Calculated properties

formula  space group  case  functional  remark  result
MgO  -  Sc–F complex (Sc_{Mg}–F_{O}), charge 0, spin 1, about Cs symmetry, nucleus: Sc with 5 O at 2.19 to 2.26 Å and 1 F at 2.34 Å, part of the defect and with the most spin  PBEsol on HSE06 geometries  not checked against measurements; the ground state is unsure; not a gapped ground state in this method  quadrupole coupling eQVzz/h of ⁴⁵Sc 9.98 MHz
HfZrO4  Pc  Sc on Hf's site, polar orthorhombic phase, Hf and Zr in alternate (001) planes, charge +1, spin 1, about C1 symmetry, nucleus: Sc with 7 O at 2.08 to 2.25 Å, part of the defect, 2.15 Å from the atom with the most spin  HSE  not checked against measurements; a lower, rearranged state exists; the sign means little, as η is near 1  quadrupole coupling eQVzz/h of ⁴⁵Sc 13.3 MHz; field-gradient asymmetry η 0.98